First-principles data

We ran LAK on r²SCAN geometries on a Zn atom (bonded to 4 O; 1.82 Å from the defect) at an O vacancy (charge 0; the missing O was bonded to 1 In and 3 Zn; nearest metals Zn at 1.6 Å, In at 1.7 Å, Zn at 1.8 Å, Zn at 2.8 Å and Zn at 3.3 Å) in InGaZnO4 in the amorphous state (remark: such values missed their lab check; a learned potential made the glass; includes a lasting rearrangement of the glass) and found that its C_Q (e²qQ/h) of ⁶⁷Zn is -18.7 MHz.